## orthorhombic AuCoBa2N2 (Pmmm)
r²SCAN results
remark: doubtful: it includes the strain energy of another functional's geometry
formation energy: -0.47 eV atom⁻¹

## Cu2Bi2TiO4SeS (Cmcm)
r²SCAN results
formation energy: -1.33 eV atom⁻¹

## cubic ThCs2Cl6 (Fm-3m)
PBEsol results
G_VRH: 4.58 GPa
aggregate Young's modulus Y (VRH): 11.85 GPa
C11: 14.59 GPa
C12: 6.97 GPa
C44: 5.19 GPa

## trigonal TiV2Si2C5 (P3m1)
mBEEF results
volume: 11.3 A^3/atom